Simulation summary

HSE06 gives a neutral Mo vacancy (site 1 of 3) in WMo (Amm2) (36-atom cell) (remark: doubtful) a N(E) within ~0.4 eV of E<sub>F</sub> of 0.409 states/eV per atom.
PBEsol predicts that the Cu<sub>Pd</sub> defect in A15 Ti<sub>3</sub>Pd (substituted fraction x = 1/8) has a N(E) within ~0.4 eV of E<sub>F</sub> of 1.294 states/eV per atom.
r2SCAN predicts that ZrTiVN3 (P3m1) (remark: doubtful: the cell's symmetry or starting geometry may have kept it from a lower structure) has a N(E) within ~0.4 eV of E<sub>F</sub> of 0.547 states/eV per atom.
HSEsol gives the P<sub>N</sub> defect in HfMoN (P3m1, no. 156) (substituted fraction x = 1/9) a N(E) within ~0.4 eV of E<sub>F</sub> of 0.295 states/eV per atom.
rVV10 gives the neutral Va<sub>Se</sub> defect in a sheet of PtPdTe<sub>3</sub>Se (24 atoms per supercell) a N(E) within ~0.4 eV of E<sub>F</sub> of 0.462 states/eV per atom.
LDA gives Sc<sub>2</sub>ZrS<sub>3</sub> (P6<sub>3</sub>/mmc, no. 194) a N(E) within ~0.4 eV of E<sub>F</sub> of 0.486 states/eV per atom.
optB88-vdW predicts that Pt substituting for Ni in CaNiGa4 (Pmma) (1 in 4) has a N(E) within ~0.4 eV of E<sub>F</sub> of 0.314 states/eV per atom.
HSE12s predicts that Zr substituting for Sc in BaScAu (P4/nmm) (1 in 8) has a N(E) within ~0.4 eV of E<sub>F</sub> of 1.112 states/eV per atom.
LDA predicts that the Ga<sub>Si</sub> defect (site 1 of 4) in ordered Sn<sub>0.1</sub>Si<sub>0.4</sub>Ge<sub>0.5</sub> (R3m, no. 160) (substituted fraction x = 1/16) has a N(E) within ~0.4 eV of E<sub>F</sub> of 0.091 states/eV per atom.
GFN1-xTB (tight binding) gives the As<sub>Ge</sub> defect (next to 1 C) in ordered Ge<sub>2.5</sub>Si<sub>4.5</sub>C (Pmm2, no. 25) (substituted fraction x = 1/20) a N(E) within ~0.4 eV of E<sub>F</sub> of 0.172 states/eV per atom.
HSE06 gives the Au<sub>Pt</sub> defect (site 2 of 3) in Pt<sub>3</sub>Al (P4/mbm, no. 127) (substituted fraction x = 1/24) a N(E) within ~0.4 eV of E<sub>F</sub> of 0.384 states/eV per atom.
MS-B86bl predicts that Mg4Sc5Ni (P4/mmm) has a N(E) within ~0.4 eV of E<sub>F</sub> of 0.894 states/eV per atom.
r2SCAN gives the Se<sub>S</sub> defect (site 4 of 4) in TaSn<sub>3</sub>S<sub>8</sub> (P-3m1, no. 164) (substituted fraction x = 1/24) a N(E) within ~0.4 eV of E<sub>F</sub> of 0.176 states/eV per atom.
r2SCAN gives Ca<sub>8</sub>BiSb<sub>5</sub> (I-4, no. 82) a N(E) within ~0.4 eV of E<sub>F</sub> of 0.591 states/eV per atom.
PBEsol gives Au substituting for Cu in Y2ScNiCu2Al3 (Amm2) (1 in 8) a N(E) within ~0.4 eV of E<sub>F</sub> of 0.654 states/eV per atom.
r2SCAN predicts that the Mn<sub>Nb</sub> defect in NbPd<sub>2</sub> (Immm, no. 71) (substituted fraction x = 1/9) has a N(E) within ~0.4 eV of E<sub>F</sub> of 0.612 states/eV per atom, a degree of spin polarisation around E<sub>F</sub> of -0.32 %, a net magnetic moment of the simulation cell (spin only) of 2.954 Bohr magnetons and a largest atomic spin magnetic moment of 4.057 Bohr magnetons.
r²SCAN+D3(BJ) predicts that the Pb<sub>Ta</sub> defect in 1T-tantalum disulphide (dopant: Pb, 25%) has a N(E) within ~0.4 eV of E<sub>F</sub> of 0.288 states/eV per atom.
PBEsol gives alpha′-Ag3In (Pm-3m) a N(E) within ~0.4 eV of E<sub>F</sub> of 0.286 states/eV per atom.
r²SCAN+SOC gives the Cd<sub>Ca</sub> defect in CaFeCoC<sub>2</sub> (I-4m2, no. 119) (substituted fraction x = 1/5) a N(E) within ~0.4 eV of E<sub>F</sub> of 0.389 states/eV per atom.
BEEF-vdW predicts that Li substituting for V (7-fold site) in V5S4 (I4/m) (1 in 15) (remark: doubtful: the average over energy may be far from the value at the Fermi level itself, and can even change the other way) has a N(E) within ~0.4 eV of E<sub>F</sub> of 0.623 states/eV per atom.
PBEsol predicts that a neutral Ca interstitial in CaYPt4In2 (P-6m2) (32-atom cell) has a N(E) within ~0.4 eV of E<sub>F</sub> of 0.438 states/eV per atom.
r2SCAN predicts that the Au<sub>Pt</sub> defect in FePtPdCu (I-4m2, no. 119) (substituted fraction x = 1/8) has a N(E) within ~0.4 eV of E<sub>F</sub> of 0.413 states/eV per atom, a degree of spin polarisation around E<sub>F</sub> of -41.72 %, a net magnetic moment of the simulation cell (spin only) of 31.54 Bohr magnetons and a largest atomic spin magnetic moment of 3.461 Bohr magnetons.
TM predicts that the Ti<sub>Zr</sub> defect in HfZr<sub>2</sub>NbN<sub>4</sub> (P4/mmm, no. 123) (substituted fraction x = 1/8) has a N(E) within ~0.4 eV of E<sub>F</sub> of 0.341 states/eV per atom.
v2-sregTM predicts that the neutral Ru<sub>i</sub> defect in Zr<sub>2</sub>RuGe<sub>2</sub> (P4/mbm, no. 127) (30 atoms per supercell) has a N(E) within ~0.4 eV of E<sub>F</sub> of 0.461 states/eV per atom.